First-principles data

We ran rev-vdW-DF2 on N2 adsorbed on Si-terminated NbSi2(10-12) precovered with 15.6 Si per nm² (1.53 nm² cell) (remark: the surface itself rearranges; the layer rearranges into a lower form than its reference; an adsorbed state may be short-lived; the layer has a lower arrangement that the search missed; the layer is metastable) and found that its intramolecular N–N bond length of the adsorbed species is 1.10 Å.

When a Zn atom (bonded to 4 O at 1.90 to 2.19 Å) in amorphous In-Zn-O with In:Zn = 5:1 (quenched structure 7, no defects) is calculated with LAK on r2SCAN geometries (remark: such values missed their lab check; a learned potential made the glass), the C_Q(⁶⁷Zn) is 29.7 MHz.

When Ru on Al's site in alpha-Al2O3 (R-3c) (charge -2, spin 1/2, about C1 symmetry, nucleus: O with 3 Al at 1.75 to 1.86 Å and 1 Ru at 2.23 Å, 2.23 Å from the atom with the most spin) is calculated with hybrid DFT (HSE06) (remark: this charge is never the stable one), the isotropic ¹⁷O HFCC is -75.3 MHz, the ¹⁷O dipolar hyperfine coupling T (A∥ = a_iso + 2T) is -9.34 MHz, the oxygen-17 quadrupole coupling constant (QCC) is 2.43 MHz, the EFG asymmetry parameter η is 0.64, the spin density integrated over the atom's Voronoi cell is 0.064 electrons and the net s-electron spin within the atom's projector augmented-wave sphere is 0.008 electrons.

When ZrI4 adsorbed on Al-terminated D023-ZrAl3(110) is calculated with rev-vdW-DF2, the shortest Zr-Zr bond length at the adsorbate/surface interface is 3.07 Å, the nearest surface Al distance from adsorbate Zr is 3.17 Å, the nearest surface Al distance from adsorbate I is 2.76 Å and the maximum Zr–I bond distance in the adsorbate is 2.95 Å.

When rhodium diffusion by exchange with a vacancy in MoSi2 (I4/mmm) (starting from Rh_Si + V_Si, lowest-energy pair with Rh moved to the Mo site) is calculated with optB86b-vdW on r2SCAN geometries (remark: not checked against measurements; an upper bound; activation energies built on it missed their lab check), the in-plane migration barrier, (001) plane is 1.16 eV and the upper bound on the 3D migration barrier is 3.06 eV.

When an O atom (bonded to 2 In and 1 Ga at 1.87 to 2.23 Å) in amorphous InGaZnO_x (In/Ga/Zn molar ratio 1/3/2) (quenched structure 8, no defects) is calculated with r2SCAN with semicore states (remark: such values missed their lab check; a learned potential made the glass), the electric quadrupole coupling constant C_Q of the O-17 nucleus is 5.73 MHz.

When transport of a substitutional W atom with an accompanying vacancy on the Rh sublattice along the Σ3 (112)[1-10] symmetric tilt grain boundary of CsCl-prototype RhAl is calculated with DFT (r2SCAN) (remark: not checked against measurements), the ΔE_seg (reference: same defect in bulk RhAl, negative = segregation favored) is -0.76 eV.

We ran DFT (r2SCAN) on Mn diffusion along the coincidence interface of Cu(111) with Mo(110) (matched at 10:8 surface cells, rotated by 5.3°, Mo strained by 0.3% and -1.7%) (remark: this method missed its lab check; an idealized interface) and found that its E_seg relative to the most stable bulk Cu site (negative = bound) is -0.14 eV.